DFT results

With DFT (r2SCAN), we obtain for lanthanum gallium oxide (La<sub>4</sub>Ga<sub>2</sub>O) (I4/mmm, no. 139) a volumetric mass density of 6.06 g/cc, an E<sub>hull</sub> (compound itself excluded from the hull) of 71 meV atom⁻¹, a cohesive energy per atom of 4.69 eV atom⁻¹ and a density of states at the Fermi level of 0.59 per eV per atom. Calculations on CuSr<sub>2</sub>AsTe (P6<sub>3</sub>/mmc, no. 194) with r²SCAN+rVV10 yield a volumetric mass density of 5.36 g/cc, an E<sub>hull</sub> (compound itself excluded from the hull) of 48 meV atom⁻¹ and a cohesive energy per atom of 4.05 eV atom⁻¹.